{"compound": "hexagonal ZrTlSe2", "space_group": "P63/mmc", "system": "no spin", "method": "r2SCAN", "B0 [GPa]": 54}